Crystal  Symmetry  Case  Functional  Remark  Result
β-Si3N4  -  aluminum-vacancy pair (AlSi–VN), charge +1, spin 1/2, on the N site with 3 Si at a mean 1.73 Å, about Cs symmetry, nucleus: N with 3 Si at 1.69 to 1.77 Å, 1.69 Å from the atom with the most spin  DD-PBE0 on HSE06 geometries  this charge is never the stable one  isotropic ¹⁴N hfcc 14.2 MHz; ¹⁴N anisotropic hyperfine constant b (A∥ = a + 2b) 2.36 MHz; e²Qq/h (¹⁴N) -2.08 MHz; spin-up minus spin-down electron count in the atom's Voronoi cell 0.046 electrons
AlN  -  hydrogen-nitrogen pair (H_{i}–N_{i}), charge +1, spin 1/2, about C1 symmetry, nucleus: N with 4 Al at 1.85 to 1.90 Å, 2.77 Å from the atom with the most spin  DD-PBE0 on HSE06 geometries  -  isotropic ¹⁴N hfcc 3.86 MHz; ¹⁴N anisotropic hyperfine constant b (A∥ = a + 2b) 1.39 MHz; e²Qq/h (¹⁴N) -0.45 MHz; spin-up minus spin-down electron count in the atom's Voronoi cell 0.023 electrons
wurtzite GaN  P63mc  Mn on Ga's site, charge -1, spin 5/2, about C3v symmetry, nucleus: N with 4 Ga at 1.95 to 1.96 Å, 3.23 Å from the atom with the most spin  PBEsol on HSE06 geometries  -  isotropic ¹⁴N hfcc 0.89 MHz; ¹⁴N anisotropic hyperfine constant b (A∥ = a + 2b) 0.18 MHz; e²Qq/h (¹⁴N) 0.04 MHz; spin-up minus spin-down electron count in the atom's Voronoi cell 0.011 electrons
alpha-quartz SiO2  P3221  nitrogen-copper pair (N_{O}–Cu_{i}), charge -1, spin 1/2, about C1 symmetry, nucleus: N with 2 Si at 1.64 Å and 1 Cu at 1.90 Å, part of the defect, 1.9 Å from the atom with the most spin  hybrid DFT (HSE06)  this charge is never the stable one  isotropic ¹⁴N hfcc 12.9 MHz; ¹⁴N anisotropic hyperfine constant b (A∥ = a + 2b) 1.69 MHz; e²Qq/h (¹⁴N) -1.49 MHz; ηQ 0.42; spin-up minus spin-down electron count in the atom's Voronoi cell 0.030 electrons; integrated s spin density inside the atomic PAW sphere 0.005 electrons
sinoite (Si2N2O)  -  nitrogen antisite on the oxygen site (NO), charge 0, spin 1/2, about Cs symmetry, nucleus: N with 2 Si at 1.70 Å, part of the defect and with the most spin  PBEsol on HSE06 geometries  -  isotropic ¹⁴N hfcc 18.4 MHz; ¹⁴N anisotropic hyperfine constant b (A∥ = a + 2b) 31.7 MHz; e²Qq/h (¹⁴N) 4.44 MHz; spin-up minus spin-down electron count in the atom's Voronoi cell 0.695 electrons
hexagonal BN  -  hydrogen interstitial (H_{i}), at the measured lattice, charge 0, spin 1/2, about C3v symmetry, nucleus: N with 3 B at 1.45 Å, 2.0 Å from the atom with the most spin  DD-PBE0 on HSE06 geometries  this charge is never the stable one  isotropic ¹⁴N hfcc 14.1 MHz; ¹⁴N anisotropic hyperfine constant b (A∥ = a + 2b) 4.72 MHz; e²Qq/h (¹⁴N) 0.23 MHz; spin-up minus spin-down electron count in the atom's Voronoi cell 0.082 electrons
beta-Ga2O3  -  fluorine-nitrogen pair (FO–NO), charge +1, spin 1/2, on the O site with 3 Ga at a mean 1.91 Å and the O site with 3 Ga at a mean 1.87 Å, about C1 symmetry, nucleus: N with 3 Ga at 1.89 to 1.93 Å, part of the defect and with the most spin  r2SCAN on HSE06 geometries  in a test radical the isotropic part was over 25% off the all-electron value  isotropic ¹⁴N hfcc 62.1 MHz; ¹⁴N anisotropic hyperfine constant b (A∥ = a + 2b) 41.3 MHz
monoclinic HfO2  -  hydrogen-nitrogen pair (H_{i}–N_{i}), charge -1, spin 1/2, about C1 symmetry, nucleus: N with 1 H at 1.01 Å and 3 Hf at 2.21 to 2.32 Å, part of the defect and with the most spin  DD-PBE0 on HSE06 geometries  this charge is never the stable one  isotropic ¹⁴N hfcc 26.0 MHz; ¹⁴N anisotropic hyperfine constant b (A∥ = a + 2b) 30.1 MHz; spin-up minus spin-down electron count in the atom's Voronoi cell 0.549 electrons